In the lab, bulk PbCl2 (orthorhombic, Pnma) shows a band gap of 4.86 eV (5 K, from n=1 and n=2 excitons, assumed hydrogenic, exciton series). HSE06@PBE predicts that the (100) surface plane of orthorhombic lead dichloride (15.1 Å film) has a calculated bandgap of 3.82 eV.
r²SCAN gives a two-dimensional crystal of Ga₄TeSeS₂ a calculated bandgap of 1.96 eV.
HSE06@PBE predicts that a two-dimensional crystal of Sn₃GeS₄Se₄ (P3m1, trigonal) (2 layers) has a calculated bandgap of 1.02 eV.
When bulk ZrO2 (phase not stated) is measured, the band gap is 5.68 eV. GGA-PBE predicts that the (100) surface plane of ferroelectric orthorhombic zirconium oxide (5.3 Å film) (remark: doubtful: the cells may differ in a second way, such as a distortion that only some of them made, so their differences needn't come from the stated change) has a calculated bandgap of 3.77 eV.